- CrPt2Cu [P4/mmm]: DFT-r2SCAN calculated band-gap energy (incl. SOC) 0.00 eV
- orthorhombic TbPtAl [#62]: DFT-r2SCAN (remark: 4f levels left out) calculated band-gap energy (incl. SOC) 0.00 eV
- Ag6Au5Bi [Cmmm]: DFT-r2SCAN calculated band-gap energy (incl. SOC) 0.00 eV
- Sc3Ta2NbC6 [C2/m]: DFT-HSE06 calculated band-gap energy (incl. SOC) 0.00 eV
- tetragonal Rh2InSn [#139]: DFT-r2SCAN calculated band-gap energy (incl. SOC) 0.00 eV
- Ba5PtAu2O [Cmc21]: DFT-HSE06 calculated band-gap energy (incl. SOC) 0.00 eV
- hexagonal Hf3Zr3FeGa2 [#189]: DFT-r2SCAN calculated band-gap energy (incl. SOC) 0.00 eV
- rhombohedral Li4AgPu3S8 [#166]: DFT-r2SCAN calculated band-gap energy (incl. SOC) 0.00 eV
- monoclinic La5AsTe5 [#12]: DFT-HSE06 calculated band-gap energy (incl. SOC) 0.00 eV
- tetragonal Hf2Ni2Pt [#127]: DFT-r2SCAN calculated band-gap energy (incl. SOC) 0.00 eV
- tetragonal Sr2AuZn4Sn3 [#115]: DFT-r2SCAN calculated band-gap energy (incl. SOC) 0.00 eV
- monoclinic Co3IrSe8 [#12]: r2SCAN+rVV10 calculated band-gap energy (incl. SOC) 0.00 eV
- monoclinic La6Bi2Te3S [#12]: DFT-HSE06 calculated band-gap energy (incl. SOC) 0.00 eV
- cubic CuTi2Te4 [#227]: r2SCAN+rVV10 calculated band-gap energy (incl. SOC) 0.00 eV
- tetragonal Mn2CuAu6 [#136]: DFT-r2SCAN calculated band-gap energy (incl. SOC) 0.00 eV
- TiTa2Se6 [C2/m]: r2SCAN+rVV10 calculated band-gap energy (incl. SOC) 0.00 eV
- tetragonal Ca5PtGe2 [#140]: DFT-r2SCAN calculated band-gap energy (incl. SOC) 0.00 eV
- rhombohedral Y2HgI2 [#166]: DFT-HSE06 calculated band-gap energy (incl. SOC) 0.00 eV
- sillenite Bi12GaO20: DFT-r2SCAN calculated band-gap energy (incl. SOC) 0.00 eV
- MoPd2Au [R-3m]: DFT-r2SCAN calculated band-gap energy (incl. SOC) 0.00 eV
- monoclinic Y6Te5S [#12]: r2SCAN+rVV10 calculated band-gap energy (incl. SOC) 0.00 eV
- YHf4Zn5 [P4/mmm]: DFT-r2SCAN calculated band-gap energy (incl. SOC) 0.00 eV
- monoclinic Pd3BiSb [#12]: DFT-HSE06 calculated band-gap energy (incl. SOC) 0.00 eV
- monoclinic Tl3Pu2Br8 [#12]: r2SCAN+U calculated band-gap energy (incl. SOC) 0.00 eV
- monoclinic Sn5Se6 [#12]: DFT-HSE06 calculated band-gap energy (incl. SOC) 0.00 eV
- rhombohedral SrNiIr2Ga4 [#166]: DFT-r2SCAN calculated band-gap energy (incl. SOC) 0.00 eV
- cubic FeIr [#221]: DFT-r2SCAN calculated band-gap energy (incl. SOC) 0.00 eV
- tetragonal TlCu2Se2 [#139]: DFT-r2SCAN calculated band-gap energy (incl. SOC) 0.00 eV
- cubic SrCaSn4 [#216]: DFT-r2SCAN calculated band-gap energy (incl. SOC) 0.00 eV
- Pb4MgTiNb2O12 [Pmm2]: DFT-HSE06 calculated band-gap energy (incl. SOC) 3.58 eV
- orthorhombic Sr2Ni2Ir [#71]: DFT-r2SCAN calculated band-gap energy (incl. SOC) 0.00 eV
- hexagonal Ta2Co3P [#194]: DFT-r2SCAN calculated band-gap energy (incl. SOC) 0.00 eV